Calculated properties

H/Si(110) at a coverage of one H on every top-layer Si atom, etch step (*Si)(*SiH)2Si• + CH3F(g) → (*Si)(*SiH)2SiF + CH3(g) (the dangling bond taking F from CH3F), 1.25 nm² cell | HSE06-D3(BJ)//r2SCAN+rVV10 with a CCSD(T) cluster correction (remark: this method missed its lab check on barriers; semilocal DFT tends to lower or remove radicals' barriers) | activation energy from the adsorbed state: 1.13 eV | ΔE‡ measured from the separated reactants: 0.99 eV | activation energy of the reverse reaction starting from the adsorbed products: 2.09 eV | overall activation energy (maximum energy rise from any state to any later state, desorption included): 1.13 eV
α-cristobalite SiO2(101) with 4.9 single silanols per nm², reaction O-H* + SiH3Cl → O-SiH3* + HCl (first ligand exchange), 1.63 nm² cell | HSE06-D3(BJ)//r2SCAN+rVV10 with a CCSD(T) cluster correction (remark: r2SCAN+rVV10 missed its lab check on barriers) | activation energy from the adsorbed state: 0.87 eV | E(TS) − E(separated reactants): 0.46 eV | reverse barrier height measured from the adsorbed product state: 0.90 eV | overall activation energy (maximum energy increase from any state to any later state, including desorption): 0.87 eV
H/Ge(110) at a coverage of one H on every top-layer Ge atom, etch step (*Ge)(*GeH)GeCl2 → the surface without it + GeCl2(g) (GeCl2 leaving; once the site has reacted with 1 HCl), 1.36 nm² cell | RPBE//r2SCAN+rVV10 (remark: r2SCAN+rVV10 missed its lab check on barriers) | E<sub>a</sub>: 0.51 eV | activation energy of the reverse reaction starting from the adsorbed products: 1.05 eV
Si<sub>0.5</sub>Ge<sub>0.5</sub>(100)-(2×1) with its dimer atoms each bearing one Cl, etch step (*Si)GeCl3 → *SiCl + GeCl2(g) (GeCl2 leaving; once the site has reacted with 2 Cl2), at a site where one Ge atom starts bonded to Cl at 2.17, Cl at 2.17, Cl at 2.17, Si at 2.52 Å, 1.22 nm² cell | HSE06-D3(BJ)//r2SCAN+rVV10 (remark: r2SCAN+rVV10 missed its lab check on barriers; includes the strain of a crowded layer; one random arrangement of the alloy) | E<sub>a</sub>: 0.36 eV